First-principles data

Q: What does LDA give for tetragonal Mg₈In [I4/mmm, tetragonal]?
A: The electronic DOS in a window of about ±0.4 eV centered on the Fermi energy is 0.401 states/eV per atom.

Q: What does optB88-vdW give for a Pt substitutional on Y in cubic YB₆ [Pm-3m, cubic] (1 in 4)?
A: The electronic DOS in a window of about ±0.4 eV centered on the Fermi energy is 0.110 states/eV per atom.